Calculated properties

(EtCp)Ir(CO)₂-based thermal Ir ALD on the Ir(111) substrate with HCHO as counter-reactant, doses: 10 Pa for 2 s then 100 Pa for 10 s, with 5 s purges | a mean-field microkinetic model on RPBE//rev-vdW-DF2 (worse than guessing on published processes) (remark: this model missed its lab check; the precursor already loosens a ligand as it lands; the model has no sink for the precursor's carbon, so any that stays limits growth; no growth of Ir, with solid C favoured; that may be false, as this functional puts deposition too far uphill) | net Ir GPC at 200 °C: 0.00 atoms/nm² | net Ir GPC at 300 °C: 0.092 atoms/nm²
ABC-type thermal ALD of IrSi (A = Ir(CH₂CHCH₂)(CO)₃, B = SiH₄, C = H₂) on Si-terminated IrSi(011) (cell axes b < a < c), doses: 10 Pa for 2 s then 100 Pa for 10 s then 100 Pa for 10 s, with 5 s purges | a mean-field microkinetic model on RPBE//rev-vdW-DF2 (worse than guessing on published processes) (remark: this model missed its lab check; growth from the precursor alone may be false; the model has no sink for the precursor's carbon, so any that stays limits growth; unlimited, CVD-like growth from an endless supply of gas, with solid C favoured) | net Ir GPC at 400 °C: 350 atoms/nm² | net Si GPC at 400 °C: 430 atoms/nm²